## α-Si3N4 (P31c), Ir incorporated on the Si sublattice, Wyckoff position 6c, coordinated by 4 N at an average distance of 1.74 Å
r2SCAN meta-GGA results
r_min(Ir–N), charge state q = +2: 1.85 Å
displacement of Ir from the lattice site in charge state +2: 0.29 Å
r_min(Ir–N), charge state q = +1: 1.85 Å
displacement of Ir from the lattice site in charge state +1: 0.32 Å
r_min(Ir–N), charge state q = 0: 1.89 Å
displacement of Ir from the lattice site in charge state 0: 0.35 Å